DFT results

NaFeH4 [Cmmm] was studied in rev-vdW-DF2, where its mean atomic volume equals 9.3 Å³ per atom. Within PW91, rutile chromium dioxide is found to have a net magnetic moment μ of 0.67 μB/atom. As measured, it has a saturation moment per atom of 0.69 μB (low-temperature saturation value). Within PW91, GaAlBP3 [C2221] is found to have an effective mass of electrons of 0.34 m_0. MnCoNi6 [P4/mmm] (ε_[110] = -1%, uniaxial) was studied in PET-OMat-S (machine-learned potential), where its ΔE vs. the undeformed cell equals 0.871 meV per atom and its longitudinal stress in uniaxial tension (+) or compression (−) equals -2.569 GPa.